Simulation summary

crystal & symmetry & system & method & remark & result \\
\hline
Rb2TcCl2Br4 & I4/mmm & - & GGA-PBEsol & without LO-TO splitting & highest phonon wavenumber at q = 0 (without LO–TO splitting) 318 cm⁻¹ \\
BaNiGe(100) surface & Pnma & 11.7 Å film & HSE06 hybrid DFT & - & computed band gap 0.0 eV \\